First-principles data

| crystal | space group | theory | result |
|---|---|---|---|
| monoclinic Sc4Np4O11 | Pm, No. 6 | r²SCAN | minimum scandium–oxygen bond distance d_min 2.08 angstrom; minimum neptunium–oxygen bond distance d_min 2.30 angstrom |
| tetragonal KBaHI2 | P4/nmm, No. 129 | r2SCAN+rVV10 | minimum barium–hydrogen bond distance d_min 2.73 angstrom; minimum potassium–iodine bond distance d_min 3.38 angstrom |
| Ag2GaSnS4 | I-4 | r²SCAN | minimum gallium–sulfur bond distance d_min 2.29 angstrom; minimum silver–sulfur bond distance d_min 2.54 angstrom; minimum tin–sulfur bond distance d_min 2.60 angstrom |
| trigonal Cs3KHg2F8 | P-3m1, No. 164 | r²SCAN | minimum mercury–fluorine bond distance d_min 2.08 angstrom; minimum potassium–fluorine bond distance d_min 2.53 angstrom; minimum cesium–fluorine bond distance d_min 2.80 angstrom |
| cubic Cu6AmO8Cl | Fm-3m, No. 225 | r2SCAN+U | minimum copper–oxygen bond distance d_min 1.93 angstrom; minimum americium–oxygen bond distance d_min 2.30 angstrom; minimum copper–chlorine bond distance d_min 3.28 angstrom |
| In2Te3 | C2/m | r2SCAN+rVV10 | minimum indium–tellurium bond distance d_min 2.80 angstrom |
| orthorhombic YCu2Si | Cmcm, No. 63 | r²SCAN | minimum copper–silicon bond distance d_min 2.46 angstrom; minimum yttrium–silicon bond distance d_min 2.88 angstrom |
| orthorhombic C4H4CuN3O3 | Pnma, No. 62 | r2SCAN+rVV10 | minimum carbon–hydrogen bond distance d_min 1.08 angstrom; minimum oxygen–nitrogen bond distance d_min 1.24 angstrom; minimum carbon–nitrogen bond distance d_min 1.35 angstrom; minimum copper–nitrogen bond distance d_min 1.89 angstrom |
| orthorhombic Ba4Fe3S6F4 | Pnma, No. 62 | r²SCAN | minimum iron–sulfur bond distance d_min 2.22 angstrom; minimum barium–fluorine bond distance d_min 2.63 angstrom |
| trigonal RhCu2Al3 | P-3m1, No. 164 | r²SCAN | minimum copper–aluminum bond distance d_min 2.53 angstrom; minimum rhodium–aluminum bond distance d_min 2.57 angstrom |
| orthorhombic CaNiSn4 | Cmcm, No. 63 | r²SCAN | minimum nickel–tin bond distance d_min 2.57 angstrom; smallest tin–tin separation d_min 3.08 angstrom; minimum calcium–tin bond distance d_min 3.19 angstrom |
| RbKUS4 | Cmcm | r2SCAN+rVV10 | minimum uranium–sulfur bond distance d_min 2.44 angstrom; minimum potassium–sulfur bond distance d_min 3.26 angstrom; minimum rubidium–sulfur bond distance d_min 3.26 angstrom |